According to r2SCAN, boron-doped Si$_3$Ge (P-4m2) containing 7.5×10²⁰ cm⁻³ of substitutional B_Ge (6.25% of that sublattice) (ordered alloy, periodic array of neutral dopants, at the undoped r2SCAN lattice, no spin-orbit coupling) (remark: the same calculation in HSE06 missed its lab check) has an optical hole mass with E$_F$ shifted rigidly in the undoped host bands to give the same hole count of 0.344 m₀ and a bare plasma energy for the same number of holes in the rigid bands of the undoped host of 1.74 eV.
According to LAK on r²SCAN+rVV10 geometries, 2H-MoS2 (P63/mmc) with Nb on 2% of the Mo sites (3.7×10²⁰ cm⁻³) (bulk layered crystal, periodic array of neutral dopants, at the undoped r2SCAN+rVV10 lattice, no spin-orbit coupling) (remark: the same calculation in HSE06 missed its lab check) has an optical hole mass with E$_F$ shifted rigidly in the undoped host bands to give the same hole count of 0.780 m₀ and a bare plasma energy for the same number of holes in the rigid bands of the undoped host of 0.808 eV.
According to HSE06 on r²SCAN+rVV10 geometries, 2H-MoS2 (P63/mmc) with As on 2.08% of the S sites (7.7×10²⁰ cm⁻³) (bulk layered crystal, periodic array of neutral dopants, at the undoped r2SCAN+rVV10 lattice, no spin-orbit coupling) (remark: this method missed its lab check) has an optical hole mass with E$_F$ shifted rigidly in the undoped host bands to give the same hole count of 0.802 m₀ and a bare plasma energy for the same number of holes in the rigid bands of the undoped host of 1.15 eV.
At the LAK on r²SCAN+rVV10 geometries level, 2H-WSe2 (P63/mmc) with V on 2% of the W sites (3.2×10²⁰ cm⁻³) (bulk layered crystal, periodic array of neutral dopants, at the undoped r2SCAN+rVV10 lattice, no spin-orbit coupling) (remark: the same calculation in HSE06 missed its lab check) shows an optical hole mass with E$_F$ shifted rigidly in the undoped host bands to give the same hole count of 0.827 m₀ and a bare plasma energy for the same number of holes in the rigid bands of the undoped host of 0.733 eV.
According to HSE06 on r²SCAN geometries, SiGe (F-43m) with a substitutional antimony concentration of 1.5×10²¹ cm⁻³ (6.25% of the silicon sublattice) (ordered alloy, periodic array of neutral dopants, at the undoped r2SCAN lattice, no spin-orbit coupling) (remark: this method missed its lab check) has an optical effective mass of the undoped host in the rigid-band approximation at the same electron concentration of 0.380 m₀ and an unscreened plasma energy of the undoped host in the rigid-band approximation at the same electron concentration of 2.31 eV.
According to r2SCAN, the 3C polytype of SiC (F-43m) with antimony substituting for 3.7% of the silicon at a dopant density of 1.8×10²¹ cm⁻³ (periodic array of neutral dopants, at the undoped r2SCAN lattice, no spin-orbit coupling) (remark: the same calculation in HSE06 missed its lab check) has an optical effective mass of the undoped host in the rigid-band approximation at the same electron concentration of 0.381 m₀ and an unscreened plasma energy of the undoped host in the rigid-band approximation at the same electron concentration of 2.55 eV.
According to HSE06 on r²SCAN geometries, 1.56 at.% Sb-substituted Si (Fd-3m, impurity density 7.7×10²⁰ cm⁻³) (periodic array of neutral dopants, at the undoped r2SCAN lattice, no spin-orbit coupling) (remark: this method missed its lab check) has an optical effective mass of the undoped host in the rigid-band approximation at the same electron concentration of 0.353 m₀ and an unscreened plasma energy of the undoped host in the rigid-band approximation at the same electron concentration of 1.74 eV.
According to TASK on r²SCAN geometries, SiGe (F-43m) with a substitutional phosphorus concentration of 1.5×10²¹ cm⁻³ (6.25% of the silicon sublattice) (ordered alloy, periodic array of neutral dopants, at the undoped r2SCAN lattice, no spin-orbit coupling) (remark: the same calculation in HSE06 missed its lab check) has an optical effective mass of the undoped host in the rigid-band approximation at the same electron concentration of 0.383 m₀ and an unscreened plasma energy of the undoped host in the rigid-band approximation at the same electron concentration of 2.30 eV.
At the r2SCAN level, Si (Fd-3m) with As on 0.463% of the Si sites (2.3×10²⁰ cm⁻³) (periodic array of neutral dopants, at the undoped r2SCAN lattice, no spin-orbit coupling) (remark: the same calculation in HSE06 missed its lab check) shows an optical effective mass of the undoped host in the rigid-band approximation at the same electron concentration of 0.308 m₀ and an unscreened plasma energy of the undoped host in the rigid-band approximation at the same electron concentration of 1.01 eV.
According to r2SCAN, As-doped 4H-SiC (P6₃mc, 1.3×10²¹ cm⁻³, 2.78% of Si sites substituted) (periodic array of neutral dopants, site beside 4 C (quasi-cubic), at the undoped r2SCAN lattice, site symmetry 3m, no spin-orbit coupling) (remark: the same calculation in HSE06 missed its lab check; another form is close in energy, and other methods may prefer it) has an optical effective mass of the undoped host in the rigid-band approximation at the same electron concentration of 0.443 m₀ and an unscreened plasma energy of the undoped host in the rigid-band approximation at the same electron concentration of 2.04 eV.
At the r2SCAN level, aluminum-doped Si$_3$Ge (P-4m2) containing 7.5×10²⁰ cm⁻³ of substitutional Al_Ge (6.25% of that sublattice) (ordered alloy, periodic array of neutral dopants, at the undoped r2SCAN lattice, no spin-orbit coupling) (remark: the same calculation in HSE06 missed its lab check) shows an optical hole mass with E$_F$ shifted rigidly in the undoped host bands to give the same hole count of 0.344 m₀ and a bare plasma energy for the same number of holes in the rigid bands of the undoped host of 1.74 eV.
According to LAK on r²SCAN geometries, Si3Ge (P-4m2) with Te on 6.25% of the Ge sites (7.5×10²⁰ cm⁻³) (ordered alloy, periodic array of neutral dopants, at the undoped r2SCAN lattice, no spin-orbit coupling) (remark: the same calculation in HSE06 missed its lab check; the sampled k-points may miss some valleys) has an electron optical effective mass (undoped host, same electron concentration, jellium background) of 0.474 m₀ and an unscreened plasma energy E$_p$ of the undoped host with an equal conduction-electron density on a uniform positive background of 2.09 eV.